Simulation summary

r2SCAN meta-GGA run on K2PdS2 (#55) finished: mean electron effective mass = 0.82 electron masses
r2SCAN+D3(BJ) run on C6H2Br2N2O (#19), at 1 GPa finished: mean electron effective mass = 3.54 electron masses
DFT-LDA run on BaSnCl4 (P4/mmm) finished: mean electron effective mass = 0.42 electron masses
BLYP run on ordered PbS0.4Se0.2Te0.4 (#107) finished: mean electron effective mass = 1.06 electron masses
HSE06 hybrid DFT run on Cs2LiNF6 (#225), at 6 GPa finished: mean electron effective mass = 1.66 electron masses
r2SCAN meta-GGA run on cotunnite HfO2 (Pnma), -1.5% biaxial strain in the (001) plane finished: mean electron effective mass = 0.88 electron masses
DFT-LDA run on yellow HgI2 (#36) finished: mean electron effective mass = 0.71 electron masses [measured: HgI2 (phase not stated): electron mass = 0.39 m_e (along c, polaron mass, at 5 K or lower, cyclotron resonance)]
r2SCAN meta-GGA run on BaLa2PdO5 (P4/mbm) (remark: doubtful) finished: mean electron effective mass = 4.01 electron masses
EV93 run on CaTiPb2O6 (F-43m), on the lattice of SrTiPb2O6 finished: mean electron effective mass = 0.37 electron masses
TASK run on RbNaMnH6 (#216), on the lattice of KNaMnH6 finished: mean electron effective mass = 0.79 electron masses
LMBJ run on Ga2S3 (#8), +1.6% uniaxial strain along [001] finished: mean electron effective mass = 0.49 electron masses
r2SCAN meta-GGA run on Mg2ZnHg4Te7 (#160) (remark: doubtful: the gap is so narrow that the bands may be inverted) finished: mean electron effective mass = 0.03 electron masses
GLLB-SC run on PbPtO3 (Cmcm), on the lattice of BaPtO3 finished: mean electron effective mass = 0.84 electron masses
HLE17 run on SiO2 (P21/c) finished: mean electron effective mass = 0.61 electron masses [measured: SiO2 (amorphous): electron mass = 0.5 m_e (film, tunnelling effective mass, thermally grown thin oxide, Fowler-Nordheim tunnelling)]
mBJ run on KNbO3 (Amm2), +1.5% shear strain between [001] and [100] (remark: doubtful: the cells may differ in a second way, such as a distortion that only some of them made, so their differences needn't come from the stated change) finished: mean electron effective mass = 0.69 electron masses
r2SCAN meta-GGA run on C10H6Cl2N2S2 (#2), at 2 GPa finished: mean electron effective mass = 0.89 electron masses
mTASK run on BSe (#42) (remark: doubtful) finished: mean electron effective mass = 0.37 electron masses
r2SCAN meta-GGA run on SrTa2O6 (#12), +1.5% biaxial strain in the (100) plane finished: mean electron effective mass = 1.16 electron masses
SG4 run on C20H10N4O2 (#2), at 2 GPa finished: mean electron effective mass = 1.59 electron masses
HSE06 hybrid DFT run on V2OH2F2 (#15), +3.6% shear strain between [010] and [001] (remark: doubtful) finished: mean electron effective mass = 2.86 electron masses
vdW-DF3-opt1 run on SrPtO3 (#194) finished: mean electron effective mass = 0.85 electron masses
HSE06+D3(BJ) run on CH3Cl (#14), at 4 GPa finished: mean electron effective mass = 1.45 electron masses
rVV10 run on C4H5ClN2O4 (#14), at 1.5 GPa (remark: doubtful: the result may have an error that comes from the set-up or the analysis) finished: mean electron effective mass = 4.02 electron masses
r2SCAN meta-GGA run on BaLi4P2 (R-3m) finished: mean electron effective mass = 0.46 electron masses